{"formula": "methylated amorphous SiO2 (a model of SiOCH), with 2.8 Si-CH3 and 1.4 OH per nm²", "case": "bis(2,4-dimethylpentadienyl)ruthenium adsorbed on a full inhibitor layer of (dimethylamino)trimethylsilane (bound by SiMe3(NMe2) + H* → SiC3H9* + C2H7N; 0.7 per nm²), 1.45 nm² cell", "xc": "optB88-vdW//r²SCAN+rVV10", "remark": "not checked against measurements; one patch of a glass that a learned potential made; the slab may have a lower form", "adsorption energy for molecular (undissociated) adsorption, negative if favourable [eV]": -0.90}